CrMoO6, 2D sheet, biaxial in-plane strain ε = -0.5% / rSCAN (remark: doubtful) / electron affinity 7.67 eV
cobalt(II) chloride (CoCl2), 2D sheet, biaxial in-plane strain ε = +2.4% / PBE / electron affinity 5.96 eV
PtSSe, 2D sheet, biaxial in-plane strain ε = +3% / BLYP / electron affinity 4.33 eV
molybdenum diselenide (MoSe2), 2D sheet / PBEsol+SOC / electron affinity 3.97 eV
GST124 (GeSb2Te4), 2D sheet, uniaxial ε = +1% along the shortest lattice translation / PBE (remark: doubtful) / electron affinity 4.31 eV
indium(I) iodide (InI), 2D sheet / PW91 / electron affinity 2.60 eV
ZrPtSe4, sheet / r²SCAN / electron affinity 5.05 eV
molybdenum disulphide (MoS2), 2D sheet, uniaxial ε = +1.5% along the shortest lattice translation / PBE / electron affinity 4.39 eV
GeTaVS6, 2D sheet, ΔL/L0 = +6% along the in-plane direction orthogonal to a shortest lattice vector, other dimensions clamped / LDA / electron affinity 5.70 eV
YLuCl6, 2D sheet / PBE / electron affinity 3.17 eV
WMoTe4, 2D sheet, biaxial in-plane strain ε = +1% / optB86b-vdW / electron affinity 3.96 eV
HfSnS2Se2, sheet, +2% uniaxial strain in its plane, at right angles to a shortest lattice vector / MS2 (remark: doubtful) / electron affinity 6.17 eV